Simulation summary

When Ti3Sn7O20 (Cmmm) is calculated with r2SCAN with the gap of HSE06, with independent particles, the highest principal refractive index n_max (633 nm) is 2.22.
We ran r2SCAN with the gap of HSE06, with independent particles on Sr3MgTa2O9 (strontium magnesium tantalate) (P-3m1) and found that its highest principal refractive index n_max (633 nm) is 2.02.
When Ta12MoO33 (C2) is calculated with r2SCAN with the gap of HSE06, with independent particles, the highest principal refractive index n_max (633 nm) is 2.15.
We ran r2SCAN with the gap of HSE06, with independent particles on ordered Ba1.5Sr0.5ZnWO6 (R3m) and found that its highest principal refractive index n_max (633 nm) is 2.15.
We ran r2SCAN with the gap of HSE06, with independent particles on In2TiO5 (indium titanate) (Pnma) and found that its highest principal refractive index n_max (633 nm) is 2.25.
We ran r2SCAN with the gap of HSE06, with independent particles on double perovskite calcium magnesium tungstate and found that its highest principal refractive index n_max (633 nm) is 2.09.